DFT results

## IrPt2Ag (Pmmm, #47)
optB88-vdW results
lowest optical-branch frequency at the BZ center (negative for an imaginary mode): 86.82 cm-1

## CSi2Ge2 (Cm, #8)
HSE06 results
mean atomic volume: 17 Å3/atom

## Zr3ZnAl2 (P4/mmm)
HSE06 results
calculated band-gap energy: 0.0 eV

## W2RhCo (I4/mmm)
r2SCAN results
mean atomic volume: 14 Å3/atom